When ScCo2Si2 (space group I4/mmm) is calculated with GGA-PBE, the volume is 13.7 Å³ per atom.
We ran r2SCAN+U+rVV10 on FePO4 (space group Cmcm) and found that its gain of a spin spiral over the lowest collinear order is 0.0 meV per magnetic atom, its twist of the spin spiral is 0 ° per nm, its angle from collinear of the spiral's nearest spins that turn is 0.00 ° and its share of a twist's cost that competing couplings take away is 65 %.